Simulation summary

[DFT (PBEsol)] trigonal InAl3P3Bi (P3m1): wavenumber of the lowest-lying optical phonon at the Brillouin zone centre (negative if imaginary) = 34.98 cm⁻¹
[r2SCAN meta-GGA] monoclinic zirconium aluminum gallium nitride (Zr6AlGa2N3) (C2/m): cell volume per atom = 16.2 Å³ per atom
[r2SCAN meta-GGA] rhombohedral In3Ga5P2As6 (R3m), shear strain of +1.2% between the [1-100] and [0001] directions (remark: without LO-TO splitting): top zone-centre optical mode = 363 cm⁻¹
[RS-DDH] AlPS4 (I-4): calculated band-gap energy = 3.71 eV
[DFT-LDA] hexagonal BaAgBi intermetallic (P63/mmc) (remark: without LO-TO splitting): top zone-centre optical mode = 136 cm⁻¹
[SG4] NaAlSe2S (Cm): wavenumber of the lowest-lying optical phonon at the Brillouin zone centre (negative if imaginary) = -146.7 cm⁻¹
[DFT-LDA] monoclinic VNO (P21/c): hole effective mass (harmonic mean over directions) = 0.736 m_e
[DFT (PBEsol)] orthorhombic barium carbide (Ba2C3) (Pnnm) (remark: doubtful): average high-frequency dielectric constant = 7.434, zero-frequency electronic refractive index (directional average) = 2.727